Relaxed structures from a DFT study of As on Mg's site in MgZn7Se8 (F-43m)

They can include metastable forms and reference structures, such as a clean host or a free molecule. Learned potentials proposed many of the starting structures, and made any amorphous part.

A periodic cell (1 As, 3 Mg, 32 Se and 28 Zn atoms, atomic moments summing to 0.6 μB), relaxed in HSE06:
64
Lattice="0 11.4043 0 -11.4043 0 0 0 0 11.4043" pbc="T T T"
Zn -8.545 2.858 0.01
Zn -2.924 2.854 0.045
Mg -5.693 5.708 0.002
Zn -0.017 5.683 0.003
Zn -8.548 8.478 0.045
Zn -2.816 8.586 0.047
Zn -5.719 11.385 0.003
Se -1.364 10.038 1.347
Se -4.303 1.394 1.445
Se -1.449 4.256 1.432
Se -10.008 7.099 1.445
Se -7.146 9.953 1.432
Se -7.147 4.256 1.458
Se -4.242 7.16 1.455
Se -9.878 1.525 1.589
Zn -0.061 8.588 2.801
Zn -2.814 11.341 2.8
Zn -5.72 2.836 2.859
Zn -0.061 2.853 2.904
Zn -8.566 5.683 2.859
Zn -2.872 5.694 2.859
Zn -5.708 8.53 2.859
Zn -8.549 11.342 2.904
Se -1.47 7.162 4.226
Se -4.24 9.933 4.225
Se -7.171 1.443 4.259
Se -1.46 1.394 4.288
Se -9.959 4.231 4.259
Se -4.292 4.262 4.278
Se -7.141 7.111 4.278
Se -10.008 9.942 4.288
Zn -8.576 2.827 5.716
Zn -2.871 2.836 5.707
Zn -5.72 5.682 5.707
Mg -0.019 5.707 5.676
Zn -8.567 8.531 5.707
Zn -2.873 8.53 5.694
Mg -5.695 11.383 5.676
Zn -0.017 11.386 5.704
Se -10.001 1.401 7.14
Se -7.148 4.253 7.131
Se -1.473 4.256 7.133
Se -4.292 7.11 7.126
Se -7.147 9.93 7.133
Se -1.448 9.954 7.129
Se -4.277 1.442 7.154
Se -9.959 7.124 7.153
Zn -0.026 2.857 8.532
Zn -0.059 8.479 8.533
Zn -2.921 11.342 8.534
Zn -8.546 11.377 8.532
Zn -5.731 2.827 8.56
Zn -8.575 5.671 8.56
Zn -2.872 5.683 8.553
Zn -5.72 8.531 8.553
Se -1.61 1.526 9.862
Se -4.276 4.232 9.943
Se -7.17 7.125 9.942
Se -9.875 9.791 9.861
Se -7.154 1.401 9.986
Se -10.002 4.249 9.986
Se -1.46 7.099 9.993
Se -4.303 9.942 9.993
As -11.001 0.4 10.982

A periodic cell (1 As, 3 Mg, 32 Se and 28 Zn atoms, charge -1), relaxed in HSE06:
64
Lattice="0 11.4043 0 -11.4043 0 0 0 0 11.4043" pbc="T T T"
Zn -5.709 0.006 0.033
Zn -11.396 5.692 0.033
Zn -8.572 2.829 0.105
Zn -2.866 2.894 0.052
Mg -5.625 5.775 0.098
Zn -8.507 8.535 0.051
Se -9.989 1.411 1.424
Se -4.114 7.286 1.361
Se -4.268 1.433 1.464
Se -7.125 4.276 1.468
Se -1.414 4.288 1.467
Se -9.968 7.134 1.464
Se -7.112 9.986 1.466
Se -1.572 9.83 1.761
Zn -8.576 0.074 2.825
Zn -11.322 2.825 2.826
Zn -2.893 5.785 2.806
Zn -5.614 8.508 2.806
Zn -5.7 2.874 2.877
Zn -8.526 5.702 2.876
Zn -2.864 0.064 2.97
Zn -11.339 8.538 2.971
Se -7.152 1.474 4.265
Se -1.392 1.481 4.32
Se -9.926 4.251 4.265
Se -4.255 4.311 4.271
Se -7.089 7.147 4.271
Se -1.45 7.128 4.297
Se -9.921 10.009 4.321
Se -4.272 9.952 4.297
Zn -11.403 -0.001 5.718
Zn -8.546 2.856 5.722
Zn -2.849 2.884 5.704
Zn -5.7 5.702 5.705
Mg -0.002 5.659 5.716
Zn -8.516 8.553 5.704
Zn -2.843 8.558 5.71
Mg -5.741 11.399 5.714
Se -4.294 1.502 7.106
Se -7.118 4.283 7.144
Se -9.899 7.107 7.105
Se -4.273 7.128 7.139
Se -1.42 9.98 7.143
Se -9.972 1.43 7.162
Se -1.458 4.239 7.191
Se -7.161 9.944 7.191
Zn -2.92 0.039 8.489
Zn -11.362 8.479 8.489
Zn -8.541 0.017 8.593
Zn -11.385 2.861 8.594
Zn -5.708 2.855 8.578
Zn -8.546 5.693 8.578
Zn -2.875 5.686 8.568
Zn -5.716 8.526 8.568
Se -1.596 1.538 9.878
Se -1.365 7.07 9.919
Se -9.862 9.804 9.877
Se -4.33 10.036 9.919
Se -7.128 1.447 10.016
Se -9.954 4.274 10.017
Se -4.274 4.263 9.98
Se -7.138 7.127 9.98
Zn -2.273 9.128 10.846
As -0.505 10.895 11.058

A periodic cell (4 Mg, 32 Se and 28 Zn atoms), relaxed in DD-RSH-CAM:
64
Lattice="0 11.4043 0 -11.4043 0 0 0 0 11.4043" pbc="T T T"
Zn -8.556 2.848 0.084
Zn -2.846 2.858 0.084
Zn -8.551 8.558 0.083
Zn -2.854 8.551 0.083
Se -7.109 4.295 1.406
Se -1.367 4.335 1.37
Se -7.071 10.037 1.369
Se -1.408 9.997 1.405
Se -9.957 1.447 1.494
Se -4.27 1.432 1.47
Se -9.974 7.133 1.47
Se -4.255 7.149 1.495
Zn -0.083 2.854 2.847
Zn -2.849 5.618 2.847
Zn -5.786 8.557 2.848
Zn -8.549 11.323 2.847
Zn -5.788 2.85 2.854
Zn -8.556 5.616 2.855
Zn -0.086 8.552 2.854
Zn -2.852 11.319 2.855
Se -7.197 1.447 4.257
Se -1.467 1.431 4.272
Se -9.959 4.206 4.256
Se -4.271 4.232 4.272
Se -7.172 7.133 4.271
Se -1.496 7.147 4.255
Se -9.971 9.935 4.27
Se -4.255 9.909 4.256
Zn -11.309 0.093 5.607
Mg -5.647 0.055 5.648
Mg -11.349 5.757 5.648
Zn -5.608 5.795 5.608
Zn -2.853 2.847 5.786
Zn -8.55 2.855 5.786
Zn -8.557 8.549 5.786
Zn -2.846 8.557 5.786
Se -7.071 4.334 7.07
Se -1.407 4.295 7.107
Se -7.11 9.997 7.107
Se -1.368 10.037 7.072
Se -9.973 1.43 7.172
Se -4.255 1.447 7.197
Se -9.958 7.149 7.199
Se -4.272 7.135 7.172
Zn -5.786 2.855 8.547
Zn -8.551 5.617 8.549
Zn -0.085 8.556 8.55
Zn -2.845 11.323 8.55
Zn -0.085 2.849 8.554
Zn -2.853 5.616 8.555
Zn -5.788 8.553 8.557
Zn -8.552 11.32 8.556
Se -7.17 1.432 9.973
Se -1.494 1.448 9.959
Se -9.973 4.231 9.973
Se -4.256 4.206 9.956
Se -7.2 7.148 9.957
Se -1.47 7.133 9.973
Se -9.958 9.909 9.956
Se -4.269 9.937 9.972
Mg -11.349 0.055 11.349
Zn -5.608 0.095 11.31
Zn -11.31 5.794 11.309
Mg -5.647 5.757 11.349

A periodic cell (1 As, 3 Mg, 32 Se and 28 Zn atoms, charge +3), relaxed in DD-RSH-CAM:
64
Lattice="0 11.4043 0 -11.4043 0 0 0 0 11.4043" pbc="T T T"
As -0.005 11.392 0.003
Zn -2.862 2.877 0.115
Zn -8.522 8.54 0.114
Se -10.062 1.338 1.344
Se -4.286 1.443 1.436
Se -7.182 4.22 1.396
Se -1.362 4.32 1.361
Se -9.956 7.116 1.436
Se -7.08 10.039 1.362
Se -1.355 10.044 1.353
Se -4.214 7.184 1.466
Zn -2.88 0.099 2.879
Zn -5.793 2.851 2.86
Zn -0.116 2.877 2.862
Zn -8.551 5.613 2.861
Zn -2.852 5.622 2.854
Zn -11.303 8.522 2.879
Zn -5.779 8.548 2.851
Zn -8.523 11.288 2.862
Se -7.221 1.429 4.237
Se -9.969 4.177 4.234
Se -1.467 7.186 4.214
Se -4.213 9.931 4.211
Se -1.438 1.443 4.286
Se -4.271 4.223 4.27
Se -7.178 7.132 4.272
Se -9.957 9.963 4.284
Zn -11.322 0.079 5.613
Zn -5.608 5.794 5.608
Mg -5.667 0.006 5.665
Mg -11.39 5.729 5.665
Zn -8.543 2.86 5.778
Zn -2.861 2.851 5.793
Zn -8.554 8.542 5.793
Zn -2.853 8.551 5.78
Se -9.978 1.423 7.137
Se -7.078 4.323 7.077
Se -1.363 10.039 7.079
Se -4.239 1.429 7.22
Se -1.397 4.22 7.181
Se -4.272 7.131 7.177
Se -9.973 7.162 7.22
Se -7.181 10.003 7.18
Zn -8.542 0.095 8.541
Zn -11.306 2.861 8.541
Zn -5.778 2.86 8.542
Zn -8.543 5.625 8.542
Zn -0.115 8.54 8.522
Zn -2.863 11.288 8.522
Zn -2.86 5.612 8.55
Zn -5.792 8.543 8.553
Se -7.138 1.423 9.976
Se -4.234 4.177 9.968
Se -9.977 4.264 9.977
Se -1.438 7.117 9.955
Se -7.222 7.162 9.97
Se -4.284 9.964 9.956
Se -1.346 1.338 10.059
Se -10.06 10.051 10.058
Zn -5.614 0.079 11.321
Zn -8.541 2.861 11.305
Zn -11.324 5.79 11.321
Zn -2.88 8.522 11.303
Mg -5.667 5.73 11.388

A periodic cell (1 As, 3 Mg, 32 Se and 28 Zn atoms, charge +2, atomic moments summing to 0.7 μB), relaxed in DD-RSH-CAM:
64
Lattice="0 11.4043 0 -11.4043 0 0 0 0 11.4043" pbc="T T T"
Zn -2.86 2.868 0.102
Zn -8.534 8.543 0.101
Se -9.987 1.414 1.432
Se -4.289 1.445 1.443
Se -7.17 4.232 1.399
Se -1.366 4.316 1.366
Se -9.956 7.111 1.442
Se -7.085 10.035 1.365
Se -1.399 10.001 1.399
Se -4.221 7.179 1.465
Zn -2.849 5.623 2.848
Zn -5.78 8.553 2.848
Zn -2.87 0.087 2.87
Zn -5.794 2.849 2.859
Zn -0.101 2.868 2.86
Zn -8.554 5.61 2.859
Zn -11.314 8.531 2.87
Zn -8.534 11.302 2.859
Se -9.97 4.189 4.249
Se -1.466 7.178 4.22
Se -4.219 9.93 4.219
Se -7.21 1.429 4.251
Se -1.444 1.446 4.289
Se -4.271 4.226 4.27
Se -7.175 7.13 4.271
Se -9.955 9.957 4.289
Zn -11.324 0.077 5.612
Zn -5.61 5.792 5.61
Mg -5.667 0.002 5.665
Mg -11.395 5.729 5.665
Zn -2.86 2.849 5.794
Zn -8.545 2.858 5.776
Zn -8.555 8.542 5.795
Zn -2.847 8.553 5.779
Se -9.977 1.424 7.135
Se -7.081 4.322 7.08
Se -1.366 10.035 7.084
Se -4.253 1.427 7.208
Se -1.4 4.231 7.169
Se -9.975 7.148 7.207
Se -4.271 7.131 7.175
Se -7.169 10.001 7.168
Zn -8.544 0.084 8.543
Zn -11.317 2.859 8.544
Zn -5.777 2.858 8.543
Zn -8.545 5.63 8.543
Zn -0.102 8.542 8.534
Zn -2.859 11.302 8.534
Zn -2.86 5.61 8.553
Zn -5.795 8.543 8.554
Se -7.136 1.425 9.976
Se -1.434 1.416 9.984
Se -4.25 4.189 9.969
Se -9.976 4.267 9.975
Se -7.209 7.148 9.972
Se -1.443 7.111 9.954
Se -9.981 9.961 9.979
Se -4.289 9.957 9.954
Zn -5.612 0.077 11.324
Zn -8.545 2.859 11.317
Zn -11.325 5.789 11.323
Zn -2.87 8.532 11.314
As -11.395 0.001 11.392
Mg -5.667 5.729 11.394

A periodic cell (1 As, 3 Mg, 32 Se and 28 Zn atoms, charge +1), relaxed in DD-RSH-CAM:
64
Lattice="0 11.4043 0 -11.4043 0 0 0 0 11.4043" pbc="T T T"
Zn -8.55 2.855 0.064
Zn -2.869 2.865 0.101
Zn -8.539 8.537 0.101
Se -1.405 10 1.333
Se -7.124 4.282 1.408
Se -1.374 4.32 1.363
Se -7.086 10.032 1.364
Se -4.28 1.418 1.466
Se -9.948 1.457 1.547
Se -9.987 7.126 1.466
Se -4.222 7.184 1.46
Zn -2.854 5.615 2.842
Zn -5.79 8.552 2.841
Zn -5.791 2.849 2.856
Zn -0.103 2.865 2.859
Zn -8.556 5.614 2.856
Zn -0.07 8.542 2.855
Zn -8.54 11.302 2.86
Zn -2.864 11.334 2.855
Se -1.508 7.159 4.237
Se -4.248 9.898 4.238
Se -7.21 1.439 4.253
Se -1.474 1.415 4.264
Se -9.968 4.196 4.253
Se -4.277 4.23 4.266
Se -7.174 7.129 4.266
Se -9.991 9.932 4.265
Mg -5.662 0.035 5.639
Zn -11.317 0.089 5.611
Mg -11.372 5.745 5.639
Zn -5.616 5.789 5.611
Zn -2.859 2.845 5.783
Zn -8.553 2.852 5.787
Zn -8.559 8.545 5.783
Zn -2.853 8.552 5.789
Se -7.083 4.322 7.074
Se -1.422 4.281 7.111
Se -7.124 9.982 7.111
Se -1.374 10.031 7.078
Se -9.987 1.417 7.18
Se -4.271 1.437 7.188
Se -9.969 7.136 7.188
Se -4.279 7.127 7.171
Zn -5.791 2.851 8.547
Zn -0.081 2.854 8.546
Zn -8.554 5.613 8.547
Zn -0.096 8.54 8.531
Zn -8.549 11.324 8.546
Zn -2.866 11.308 8.53
Zn -2.866 5.609 8.553
Zn -5.795 8.539 8.553
Se -1.569 1.461 9.936
Se -1.452 7.101 9.942
Se -9.945 9.839 9.938
Se -4.304 9.953 9.943
Se -7.186 1.416 9.976
Se -9.99 4.22 9.976
Se -4.269 4.198 9.963
Se -7.209 7.137 9.962
As -11.348 0.059 11.331
Zn -5.619 0.091 11.316
Zn -11.314 5.787 11.316
Zn -2.869 8.536 11.311
Mg -5.652 5.755 11.366

A periodic cell (1 As, 3 Mg, 32 Se and 28 Zn atoms, atomic moments summing to 0.6 μB), relaxed in DD-RSH-CAM with forces of up to 0.12 eV/Å left:
64
Lattice="0 11.4043 0 -11.4043 0 0 0 0 11.4043" pbc="T T T"
Zn -8.557 2.846 0.07
Zn -2.872 2.855 0.104
Zn -8.548 8.531 0.104
Zn -2.851 8.552 0.102
Se -7.129 4.273 1.416
Se -1.382 4.313 1.369
Se -7.089 10.02 1.369
Se -1.383 10.018 1.368
Se -4.293 1.411 1.475
Se -9.991 7.109 1.475
Se -4.282 7.12 1.486
Se -9.917 1.485 1.582
Zn -2.858 5.612 2.848
Zn -5.791 8.544 2.849
Zn -0.108 8.553 2.843
Zn -2.849 11.296 2.842
Zn -5.792 2.84 2.856
Zn -0.107 2.854 2.86
Zn -8.563 5.612 2.856
Zn -8.549 11.296 2.86
Se -7.214 1.43 4.26
Se -1.488 1.412 4.276
Se -9.971 4.187 4.258
Se -4.286 4.216 4.271
Se -7.186 7.116 4.272
Se -1.512 7.13 4.256
Se -9.99 9.914 4.276
Se -4.27 9.888 4.254
Mg -5.676 0.015 5.638
Zn -11.317 0.086 5.608
Mg -11.384 5.723 5.639
Zn -5.616 5.787 5.606
Zn -8.557 2.846 5.788
Zn -2.864 2.838 5.785
Zn -8.565 8.54 5.785
Zn -2.856 8.546 5.786
Se -7.087 4.314 7.073
Se -1.434 4.278 7.107
Se -7.124 9.969 7.107
Se -1.383 10.021 7.079
Se -9.992 1.41 7.182
Se -4.29 1.421 7.182
Se -9.981 7.112 7.183
Se -4.287 7.116 7.171
Zn -5.797 2.843 8.549
Zn -0.092 2.85 8.55
Zn -8.559 5.606 8.549
Zn -0.103 8.531 8.541
Zn -2.874 11.301 8.541
Zn -2.863 5.61 8.557
Zn -5.793 8.541 8.558
Zn -8.554 11.311 8.55
Se -1.627 1.505 9.889
Se -9.895 9.772 9.886
Se -7.193 1.408 9.975
Se -9.995 4.209 9.975
Se -4.278 4.188 9.955
Se -7.212 7.122 9.956
Se -1.487 7.11 9.976
Se -4.293 9.916 9.976
As -11.018 0.38 10.976
Zn -5.618 0.087 11.309
Zn -11.315 5.785 11.309
Mg -5.676 5.723 11.352

A periodic cell (1 As, 3 Mg, 32 Se and 28 Zn atoms, charge -1), relaxed in DD-RSH-CAM:
64
Lattice="0 11.4043 0 -11.4043 0 0 0 0 11.4043" pbc="T T T"
Mg -5.596 5.8 0.046
Zn -8.568 2.836 0.099
Zn -2.851 2.872 0.109
Zn -8.53 8.549 0.106
Se -9.978 1.422 1.436
Se -7.11 4.292 1.409
Se -1.366 4.331 1.426
Se -4.127 7.275 1.383
Se -7.071 10.036 1.423
Se -4.275 1.426 1.488
Se -9.975 7.124 1.486
Se -1.519 9.882 1.785
Zn -8.552 0.092 2.83
Zn -11.311 2.849 2.829
Zn -2.858 5.795 2.829
Zn -5.612 8.544 2.827
Zn -5.784 2.858 2.856
Zn -8.545 5.62 2.857
Zn -2.857 0.091 3.038
Zn -11.312 8.543 3.037
Se -4.244 4.267 4.245
Se -7.133 7.157 4.247
Se -7.166 1.473 4.301
Se -1.393 1.528 4.325
Se -9.926 4.232 4.298
Se -1.453 7.145 4.332
Se -4.255 9.945 4.329
Se -9.876 10.01 4.324
Zn -11.318 0.086 5.619
Zn -5.616 5.784 5.6
Mg -5.709 0.015 5.695
Mg -11.382 5.688 5.694
Zn -8.548 2.854 5.794
Zn -2.869 2.854 5.781
Zn -8.55 8.535 5.779
Zn -2.852 8.551 5.795
Se -7.076 4.326 7.082
Se -1.442 4.26 7.144
Se -7.14 9.957 7.144
Se -1.373 10.028 7.077
Se -9.979 1.422 7.19
Se -4.294 1.449 7.16
Se -9.952 7.107 7.159
Se -4.283 7.117 7.175
Zn -0.079 8.532 8.525
Zn -2.869 11.324 8.526
Zn -0.081 2.842 8.565
Zn -5.789 2.852 8.553
Zn -8.553 5.614 8.553
Zn -2.875 5.605 8.56
Zn -5.798 8.524 8.562
Zn -8.559 11.321 8.564
Se -1.63 1.509 9.89
Se -1.432 7.069 9.918
Se -9.887 9.766 9.885
Se -4.331 9.969 9.918
Se -7.176 1.422 9.973
Se -9.98 4.225 9.973
Se -4.289 4.212 9.984
Se -7.187 7.106 9.986
Zn -2.235 9.166 10.888
As -0.468 10.928 11.063
Zn -5.627 0.081 11.33
Zn -11.323 5.774 11.33

A periodic cell (1 As, 3 Mg, 32 Se and 28 Zn atoms, atomic moments summing to 0.5 μB), relaxed in r2SCAN:
64
Lattice="0 11.4043 0 -11.4043 0 0 0 0 11.4043" pbc="T T T"
Zn -5.682 0 0.025
Zn -11.382 5.698 0.023
Mg -5.712 5.68 0.021
Zn -2.86 8.523 0.03
Zn -8.604 2.78 0.066
Zn -2.887 2.919 0.078
Zn -8.457 8.514 0.077
Se -10.05 1.343 1.368
Se -4.268 1.441 1.46
Se -7.175 4.221 1.464
Se -1.396 4.289 1.461
Se -9.946 7.125 1.45
Se -4.252 7.134 1.483
Se -7.094 9.995 1.467
Se -1.517 9.87 1.597
Zn -8.608 0.044 2.806
Zn -11.352 2.782 2.81
Zn -2.862 0.048 2.928
Zn -5.711 2.869 2.88
Zn -8.528 5.686 2.881
Zn -2.831 5.702 2.878
Zn -11.334 8.525 2.926
Zn -5.68 8.55 2.881
Se -7.18 1.462 4.229
Se -9.936 4.215 4.23
Se -1.396 1.442 4.307
Se -4.259 4.282 4.294
Se -7.106 7.127 4.296
Se -1.446 7.163 4.271
Se -4.228 9.944 4.275
Se -9.941 9.991 4.305
Zn -11.381 0 5.729
Mg -5.716 0.015 5.68
Zn -8.53 2.868 5.707
Zn -2.833 2.861 5.726
Mg -11.378 5.681 5.684
Zn -5.677 5.707 5.73
Zn -8.526 8.552 5.729
Zn -2.821 8.566 5.739
Se -9.95 1.439 7.148
Se -4.265 1.472 7.14
Se -7.106 4.283 7.143
Se -9.92 7.129 7.147
Se -1.44 4.266 7.166
Se -4.247 7.138 7.151
Se -7.123 9.95 7.168
Se -1.397 9.994 7.166
Zn -2.879 0.024 8.539
Zn -11.358 2.895 8.548
Zn -11.369 8.518 8.548
Zn -8.486 0.035 8.555
Zn -5.687 2.857 8.577
Zn -8.534 5.698 8.577
Zn -2.824 5.714 8.581
Zn -5.672 8.563 8.579
Se -1.577 1.617 9.88
Se -9.771 9.82 9.884
Se -7.102 1.44 10.009
Se -9.948 4.279 10.006
Se -4.239 4.268 9.955
Se -1.397 7.139 10.005
Se -7.122 7.152 9.952
Se -4.247 9.989 10.003
As -0.393 10.999 10.988
